Simulation summary

Within r²SCAN, rhombohedral BaZrP2 (space group R-3m, #166) (temperature: 1500, phases: crystal) is found to have a volume of the crystal at 1500 K, by ab initio dynamics of 26.49 Å³ per atom.